As measured, RbI (Fm-3m) has an electronic permittivity of 2.63 (NaCl structure, square of refractive index). LDA gives rock-salt rubidium iodide [Fm-3m] an ε<sub>∞</sub> of 3.04.

When BaSe (Fm-3m) is measured, the electronic permittivity is 4.97 (rock-salt). r2SCAN+rVV10 with independent particles and r2SCAN+rVV10's gap gives rock-salt BaSe [Fm-3m] (on the r2SCAN+rVV10 structure) an ε<sub>∞</sub> of 5.11.

In the lab, NaF (Fm-3m) shows an electronic permittivity of 1.74. PBE0 gives rock-salt sodium fluoride an ε<sub>∞</sub> of 1.77.

As measured, TlSbS2 (P-1) has an electronic permittivity of 10.732 (300 K, refractive index dispersion). r2SCAN+rVV10 with independent particles and HSE06's gap gives weissbergite (TlSbS2) [P-1] (on the r2SCAN+rVV10 structure) an ε<sub>∞</sub> of 9.35.

BLYP predicts that tetragonal spinel LiZnNbO4 [P4322] has an ε<sub>∞</sub> of 4.45.

Experimentally, LiF (Fm-3m) has an electronic permittivity of 1.9 (table mostly at 300 K). LDA predicts that LiF [Fm-3m] has an ε<sub>∞</sub> of 2.12.

When CdF2 (Fm-3m) is measured, the electronic permittivity is 2.4 (fluorite). r2SCAN with independent particles and r2SCAN's gap predicts that fluorite cadmium difluoride [Fm-3m] (at the r²SCAN equilibrium geometry) has an ε<sub>∞</sub> of 2.69.

Experimentally, NaI (Fm-3m) has an electronic permittivity of 3.03 (NaCl type, infrared reflectivity oscillator fit). r2SCAN+rVV10 predicts that NaCl-type sodium iodide has an ε<sub>∞</sub> of 3.20.

revPBE predicts that lead hafnium oxide [Pbam] has an ε<sub>∞</sub> of 5.90.

LDA predicts that ilmenite magnesium titanium trioxide has an ε<sub>∞</sub> of 4.77.

Experiment gives Sr(NO3)2 (Pa-3) an electronic permittivity of 2.46. r2SCAN predicts that strontium dinitrate [Pa-3] (using r2SCAN+D4 cell and atomic positions) has an ε<sub>∞</sub> of 2.49.

Experiment gives InI (Cmcm) an electronic permittivity of 7.7. r2SCAN+rVV10 with independent particles and r2SCAN+rVV10's gap gives InI [Cmcm] (on the r2SCAN+rVV10 structure) an ε<sub>∞</sub> of 9.37.

As measured, CaCO3 (R-3c) has an electronic permittivity of 2.182 (calcite, along c, extrapolated from visible refractive index, refractive index dispersion). r2SCAN gives calcite calcium carbonate [R-3c] (geometry optimized at the r²SCAN+rVV10 level) an ε<sub>∞</sub> of 2.64.

As measured, Sb2Te3 (R-3m) has an electronic permittivity of 50 (in the basal plane). BLYP gives tellurantimony (diantimony tritelluride) (remark: it relaxed far from the starting structure) an ε<sub>∞</sub> of 14.9.

In experiments on LiBr (Fm-3m), the electronic permittivity is 3.16 (square of refractive index). revPBE+D3 gives rock-salt lithium bromide [Fm-3m] an ε<sub>∞</sub> of 3.54.

r2SCAN0 predicts that BaGa2Ge2O8 [P21/c] has an ε<sub>∞</sub> of 2.66.

HSE06+D3 predicts that perovskite neodymium scandium oxide has an ε<sub>∞</sub> of 4.25.

PBE0 gives perovskite gadolinium scandium oxide an ε<sub>∞</sub> of 4.19.

PBE0 gives tetragonal barium dioxide [I4/mmm] an ε<sub>∞</sub> of 3.21.

LDA predicts that fergusonite LaNbO4 [C2/c] has an ε<sub>∞</sub> of 5.00.

HSE06+D3 gives thortveitite-type Mn2P2O7 [C2/m] (remark: D3 may have made this false) an ε<sub>∞</sub> of 2.91.

r2SCANh gives strontium tantalum gallium silicate [P321] an ε<sub>∞</sub> of 3.12.

Measurements on CdIn2S4 (Fd-3m) find an electronic permittivity of 6.5. B3LYP predicts that spinel cadmium thioindate has an ε<sub>∞</sub> of 6.31.

When Ga2O3 (C2/m) is measured, the electronic permittivity is 3.57 (β). PBE gives β-gallium sesquioxide an ε<sub>∞</sub> of 4.22.